Simulation summary

1. Rb2AgYCl6 (Fm-3m, #225): GGA-PBEsol mh* (harmonic average over directions) 0.821 m_0
2. defect chalcopyrite CdGa2Te4 (I-4), +1% biaxial strain in the (100) plane: GGA-PBEsol effective mass of electrons 0.11 m_0
3. hexagonal barium bromide: GGA-PBEsol polycrystalline shear modulus in the Voigt-Reuss-Hill approximation 13.04 GPa, Young's modulus (Voigt–Reuss–Hill average) 34.46 GPa, elastic tensor component C11 50.36 GPa, elastic tensor component C12 27.84 GPa, elastic tensor component C13 22.85 GPa
4. Sc3P2 (P4/m, #83), biaxially strained by -1% in the (001) plane: GGA-PBE average DOS within approximately ±0.4 eV of the Fermi level 0.834 states/eV per atom, elastic strain energy 2.501 meV/atom, average in-plane stress (σxx + σyy)/2 (tensile > 0) -2.007 GPa
5. TaMo2ReS8 (Pmm2, #25), biaxially strained by -1% in the (010) plane: HSE06@PBE calculated min. direct gap 1.850 eV
6. MoCrO6 (Pm, #6): PBE+D3(BJ) volume per atom 14.9 Å³ per atom
7. ordered ZnSe0.5Te0.5 (P2, #3), biaxially strained by +1.2% in the (100) plane: GGA-PBEsol volume per atom 22.9 Å³ per atom
8. BaSb2O6 (barium antimonate) (P-31m, #162), (11-20) in-plane biaxial strain of -3.6%, no out-of-plane cell relaxation: GGA-PBEsol static dielectric constant ε0 9.2
9. ordered NiGe0.5Si0.5 (Pmm2, #25), -1.5% axial strain in the [100] direction: GGA-PBEsol average DOS within approximately ±0.4 eV of the Fermi level 0.288 states/eV per atom, elastic strain energy 0.600 meV/atom, uniaxial stress (tension positive) -1.365 GPa
10. GeSSe, nanosheet: GGA-PBEsol nearest-neighbor distance averaged over all atoms 2.464 angstrom, out-of-plane distance between the outermost atoms 2.908 angstrom, a-axis lattice constant 3.477 angstrom, average Ge-site bond length (6 nearest neighbors) 2.480 angstrom
11. ordered InSe0.75S0.25 (Pm, #6): GW (G₀W₀@PBE) calculated bandgap energy 0.98 eV
12. ordered Sn0.2Si0.8C (P3m1, #156): MACE-MPA-0+D3(BJ) (machine-learned potential) frequency of the lowest Γ-point optical mode (negative values denote imaginary frequencies) 93.65 cm-1
13. TiSiO4 (P-3m1), on the lattice of GeSiO4: GGA-PBEsol mh* (harmonic average over directions) 1.123 m_0
14. CaCrF4 (I4/mcm, #140), moments aligned ferromagnetically: GGA-PBEsol volume per atom 12.8 Å³ per atom
15. Pb2SnTiO6 (P4/mmm, #123): GGA-PBE (remark: doubtful: it includes the strain energy of another functional's geometry) ΔEf -1.81 eV/atom
16. CoNi4Si10 (R-3m), -2.4% biaxial strain in the (0001) plane: DFT-LDA a-axis lattice constant 3.682 angstrom, unit-cell parameter c 47.03 angstrom, mass per unit volume 5.185 g/cm3, nearest-neighbor distance averaged over all atoms 2.268 angstrom, shortest Ni nearest-neighbour distance 2.265 angstrom, first-shell Ni bond distance (max.) 2.370 angstrom
17. CdZnTe2 (P-4m2), -3% biaxial strain in the (001) plane: revTPSS mh* (harmonic average over directions) 0.189 m_0, elastic strain energy 11.29 meV/atom, average in-plane stress (σxx + σyy)/2 (tensile > 0) -1.560 GPa
18. ordered Si0.5Sn0.5 (Fm-3m, #225): GFN1-xTB (tight binding) volume per atom 19.6 Å³ per atom
19. NiAl4 (C2/m, #12), at a pressure of 10 GPa: DFT-LDA a-axis lattice constant 8.779 angstrom, b lattice parameter 2.716 angstrom, unit-cell parameter c 6.408 angstrom, mass per unit volume 4.235 g/cm3, nearest-neighbor distance averaged over all atoms 2.492 angstrom
20. BiSbSeTe2 (Cm, #8), biaxially strained by -2% in the (001) plane: r2SCAN0 calculated min. direct gap 0.998 eV
21. SnHgSeTe (R3m, #160): WC average DOS within approximately ±0.2 eV of the Fermi level 0.432 states/eV per atom, mean carrier speed at the Fermi energy 6.938 10⁵ m/s
22. BaPd2CSe (P4mm, #99), biaxially strained by +1% in the (100) plane: DFT-LDA volume per atom 18.5 Å³ per atom
23. cubic potassium tantalate: GGA-PBEsol (remark: doubtful) static dielectric constant ε0 227.6; vs expt.: static permittivity 243 (perovskite, 295 K)
24. TiMoN2O2 (C2/m, #12), (010) in-plane biaxial strain of +1%, no out-of-plane cell relaxation: GLLB-SC (remark: doubtful) mh* (harmonic average over directions) 2.413 m_0
25. K2Ag2GeSe4 (Fddd): r²SCAN volume per atom 28.1 Å³ per atom
26. As3AlB2N6 (Amm2): DFT-LDA (remark: doubtful) average DOS within approximately ±0.4 eV of the Fermi level 0.251 states/eV per atom
27. MgHg2ZnS4 (P3m1): MACE-MPA-0+D3(BJ) (machine-learned potential) volume per atom 23.4 Å³ per atom
28. ordered Na0.5Li0.5AuGe (Imm2, #44), biaxially strained by +2.4% in the (100) plane: GGA-PBEsol average DOS within approximately ±0.2 eV of the Fermi level 0.258 states/eV per atom, elastic strain energy 4.222 meV/atom, average in-plane stress (σxx + σyy)/2 (tensile > 0) 1.546 GPa
29. Sr2FeO3Cl (P4/nmm), spins alternating (100) planes: r²SCAN (remark: doubtful: it includes the strain energy of another functional's geometry) energy difference E − E(FM start) -4.41 meV per Fe atom
30. α-sodium iridate: rSCAN net magnetic moment μ 0.17 μ_B/atom
31. YReRu2Si2 (Cmmm, #65), -2% axial strain in the [100] direction: GGA-PBE elastic strain energy 5.435 meV/atom, uniaxial stress (tension positive) -5.045 GPa
32. NbW2Mo (Pm, #6), +0.75% axial strain in the [100] direction: GGA-PBE volume per atom 16.5 Å³ per atom